tetragonal Cu$_9$K$_2$S$_6$ (space group P422, #89) / DFT-r2SCAN / density 4.88 g/cm^3 / E$_{coh}$ per atom 3.66 eV atom⁻¹ / density of states at the Fermi level 0.448 per eV per atom
beta-HfB$_2$O$_5$ / DFT-r2SCAN / mean atomic volume 8.5 Å³/atom
H in Rh with 2000 ppm Ir at 150 °C / VASP (PBEsol) / migration energy 0.554 eV / binding energy of the trapping center -0.00733 eV / log10 D$_{eff}$ (D$_{eff}$ in m²/s) -12.91 / log10(K$_S$,app [mol/(m³ Pa^½)]) -1.33
tetragonal LiKS (space group P4/nmm, #129) / DFT-r2SCAN / calculated energy band gap 3.74 eV